{"formula": "Ni2 O5 P1", "sg": "I4_1/amd, #141", "xc": "r2SCAN+U", "remark": "not an altermagnet", "current spin polarization along the optimal direction [%]": 0.00, "max. AM spin splitting [eV]": 0.00, "average altermagnetic (AM) splitting of opposite-spin bands [eV]": 0.000}
{"formula": "NiAs-type CoSb", "sg": "P63/mmc", "xc": "r²SCAN", "remark": "not an altermagnet", "current spin polarization along the optimal direction [%]": 0.00, "max. AM spin splitting [eV]": 0.00, "average altermagnetic (AM) splitting of opposite-spin bands [eV]": 0.000}
{"formula": "F1 Mn1 O3 Ti1", "sg": "Cc, #9", "xc": "r2SCAN+U", "remark": "not an altermagnet", "current spin polarization along the optimal direction [%]": 0.00, "max. AM spin splitting [eV]": 0.00, "average altermagnetic (AM) splitting of opposite-spin bands [eV]": 0.000}
{"formula": "Al3 Ni1 Y10", "sg": "P6_3/mmc, #194", "xc": "r²SCAN", "remark": "not an altermagnet", "current spin polarization along the optimal direction [%]": 0.00, "max. AM spin splitting [eV]": 0.00, "average altermagnetic (AM) splitting of opposite-spin bands [eV]": 0.000}
{"formula": "Fe1 O1", "sg": "I-4m2, #119", "xc": "r2SCAN+U", "remark": "not an altermagnet", "current spin polarization along the optimal direction [%]": 0.00, "max. AM spin splitting [eV]": 0.00, "average altermagnetic (AM) splitting of opposite-spin bands [eV]": 0.000}
{"formula": "Co2 Fe6 O20 P3 V1", "sg": "Pm, #6", "xc": "r2SCAN+U", "remark": "not an altermagnet", "current spin polarization along the optimal direction [%]": 0.00, "max. AM spin splitting [eV]": 0.00, "average altermagnetic (AM) splitting of opposite-spin bands [eV]": 0.000}
{"formula": "O13 Si4 V4", "sg": "P-1, #2", "xc": "r2SCAN+U", "remark": "not an altermagnet", "current spin polarization along the optimal direction [%]": 0.00, "max. AM spin splitting [eV]": 0.00, "average altermagnetic (AM) splitting of opposite-spin bands [eV]": 0.000}
{"formula": "Cu1 Hg1 O2", "sg": "P2_1/c, #14", "xc": "r²SCAN", "current spin polarization along the optimal direction [%]": 0.00, "max. AM spin splitting [eV]": 0.00, "average altermagnetic (AM) splitting of opposite-spin bands [eV]": 0.000, "altermagnetic (AM) stabilisation energy ΔE = min(E_non-AM) − min(E_AM) [meV per magnetic atom]": -5.3}
{"formula": "Cu1 O3 Si1", "sg": "Pmma, #51", "xc": "r2SCAN+U+rVV10", "remark": "not an altermagnet, but too close in energy to one to be ranked", "current spin polarization along the optimal direction [%]": 0.00, "max. AM spin splitting [eV]": 0.00, "average altermagnetic (AM) splitting of opposite-spin bands [eV]": 0.000}
{"formula": "Br1 F7 V3", "sg": "P4_2/mmc, #131", "xc": "r2SCAN+U", "remark": "not an altermagnet", "current spin polarization along the optimal direction [%]": 0.00, "max. AM spin splitting [eV]": 0.00, "average altermagnetic (AM) splitting of opposite-spin bands [eV]": 0.000}
{"formula": "DyV8O12", "sg": "Imm2", "xc": "r2SCAN+U", "current spin polarization along the optimal direction [%]": 0.00, "max. AM spin splitting [eV]": 0.00, "average altermagnetic (AM) splitting of opposite-spin bands [eV]": 0.000}
{"formula": "Gd3 In1 O6", "sg": "R-3, #148", "xc": "r²SCAN", "remark": "not an altermagnet", "current spin polarization along the optimal direction [%]": 0.00, "max. AM spin splitting [eV]": 0.00, "average altermagnetic (AM) splitting of opposite-spin bands [eV]": 0.000}
{"formula": "CuO", "sg": "P4/mbm", "xc": "r2SCAN+U", "remark": "not an altermagnet", "current spin polarization along the optimal direction [%]": 0.00, "max. AM spin splitting [eV]": 0.00, "average altermagnetic (AM) splitting of opposite-spin bands [eV]": 0.000}
{"formula": "Al1 O4 Os1", "sg": "P-1, #2", "xc": "r²SCAN", "remark": "not an altermagnet", "current spin polarization along the optimal direction [%]": 0.00, "max. AM spin splitting [eV]": 0.00, "average altermagnetic (AM) splitting of opposite-spin bands [eV]": 0.000}
{"formula": "Cr2 Ni1 S4", "sg": "C2/m, #12", "xc": "r²SCAN", "current spin polarization along the optimal direction [%]": 0.00, "max. AM spin splitting [eV]": 0.00, "average altermagnetic (AM) splitting of opposite-spin bands [eV]": 0.000}
{"formula": "BaCuRuO5", "sg": "P42/mmc", "xc": "r²SCAN", "remark": "not an altermagnet", "current spin polarization along the optimal direction [%]": 0.00, "max. AM spin splitting [eV]": 0.00, "average altermagnetic (AM) splitting of opposite-spin bands [eV]": 0.000}
{"formula": "Ba2 O8 Ru3", "sg": "C2/m, #12", "xc": "r²SCAN", "remark": "not an altermagnet", "current spin polarization along the optimal direction [%]": 0.00, "max. AM spin splitting [eV]": 0.00, "average altermagnetic (AM) splitting of opposite-spin bands [eV]": 0.000}
{"formula": "O5 V2 Zr1", "sg": "Cc, #9", "xc": "r2SCAN+U", "remark": "not an altermagnet", "current spin polarization along the optimal direction [%]": 0.00, "max. AM spin splitting [eV]": 0.00, "average altermagnetic (AM) splitting of opposite-spin bands [eV]": 0.000}
{"formula": "Mo1 O6 V2", "sg": "P2_1/c, #14", "xc": "r2SCAN+U", "remark": "not an altermagnet", "current spin polarization along the optimal direction [%]": 0.00, "max. AM spin splitting [eV]": 0.00, "average altermagnetic (AM) splitting of opposite-spin bands [eV]": 0.000}
{"formula": "Co1 La1 O3", "sg": "R-3c, #167", "xc": "r2SCAN+U", "remark": "not an altermagnet", "current spin polarization along the optimal direction [%]": 0.00, "max. AM spin splitting [eV]": 0.00, "average altermagnetic (AM) splitting of opposite-spin bands [eV]": 0.000}
{"formula": "Fe4 Ga8 Sc1", "sg": "I4/mmm, #139", "xc": "r²SCAN", "remark": "not an altermagnet", "current spin polarization along the optimal direction [%]": 0.00, "max. AM spin splitting [eV]": 0.00, "average altermagnetic (AM) splitting of opposite-spin bands [eV]": 0.000}
{"formula": "O1 V1", "sg": "P6_3/mmc, #194", "xc": "r²SCAN", "remark": "not an altermagnet", "current spin polarization along the optimal direction [%]": 0.00, "max. AM spin splitting [eV]": 0.00, "average altermagnetic (AM) splitting of opposite-spin bands [eV]": 0.000}
{"formula": "Fe2 Ga4 Li1", "sg": "P4/mmm, #123", "xc": "r²SCAN", "remark": "not an altermagnet", "current spin polarization along the optimal direction [%]": 0.00, "max. AM spin splitting [eV]": 0.00, "average altermagnetic (AM) splitting of opposite-spin bands [eV]": 0.000}
{"formula": "Ba2 Mn4 O11 Sm2", "sg": "P2, #3", "xc": "r²SCAN", "current spin polarization along the optimal direction [%]": 0.00, "max. AM spin splitting [eV]": 0.00, "average altermagnetic (AM) splitting of opposite-spin bands [eV]": 0.000, "altermagnetic (AM) stabilisation energy ΔE = min(E_non-AM) − min(E_AM) [meV per magnetic atom]": -4.6}
{"formula": "Cu2 O3 Sr1", "sg": "Cmmm, #65", "xc": "r2SCAN+U", "remark": "not an altermagnet", "current spin polarization along the optimal direction [%]": 0.00, "max. AM spin splitting [eV]": 0.00, "average altermagnetic (AM) splitting of opposite-spin bands [eV]": 0.000}
{"formula": "Cr1 K1 O1 S2 V1", "sg": "Imma, #74", "xc": "r²SCAN", "remark": "not an altermagnet, but too close in energy to one to be ranked", "current spin polarization along the optimal direction [%]": 0.00, "max. AM spin splitting [eV]": 0.00, "average altermagnetic (AM) splitting of opposite-spin bands [eV]": 0.000}
{"formula": "Bi1 O4 Ru1", "sg": "Fdd2, #43", "xc": "r²SCAN", "current spin polarization along the optimal direction [%]": 24, "max. AM spin splitting [eV]": 0.35, "average altermagnetic (AM) splitting of opposite-spin bands [eV]": 0.096, "altermagnetic (AM) stabilisation energy ΔE = min(E_non-AM) − min(E_AM) [meV per magnetic atom]": 36.8}
{"formula": "Cd1 Ni2 O4", "sg": "I4_1/amd, #141", "xc": "r2SCAN+U", "remark": "not an altermagnet", "current spin polarization along the optimal direction [%]": 0.00, "max. AM spin splitting [eV]": 0.00, "average altermagnetic (AM) splitting of opposite-spin bands [eV]": 0.000}
{"formula": "Mn1 Mo1 O4", "sg": "P-42_1m, #113", "xc": "r2SCAN+U", "remark": "not an altermagnet", "current spin polarization along the optimal direction [%]": 0.00, "max. AM spin splitting [eV]": 0.00, "average altermagnetic (AM) splitting of opposite-spin bands [eV]": 0.000}
{"formula": "Fe1 Mo1 O4", "sg": "P-42_1m, #113", "xc": "r2SCAN+U", "remark": "not an altermagnet", "current spin polarization along the optimal direction [%]": 0.00, "max. AM spin splitting [eV]": 0.00, "average altermagnetic (AM) splitting of opposite-spin bands [eV]": 0.000}
{"formula": "Ni2 O7 V2", "sg": "P2_1/c, #14", "xc": "r2SCAN+U", "remark": "not an altermagnet", "current spin polarization along the optimal direction [%]": 0.00, "max. AM spin splitting [eV]": 0.00, "average altermagnetic (AM) splitting of opposite-spin bands [eV]": 0.000}
{"formula": "B1 Cu2 N1 O6", "sg": "C2, #5", "xc": "r2SCAN+U", "remark": "not an altermagnet", "current spin polarization along the optimal direction [%]": 0.00, "max. AM spin splitting [eV]": 0.00, "average altermagnetic (AM) splitting of opposite-spin bands [eV]": 0.000}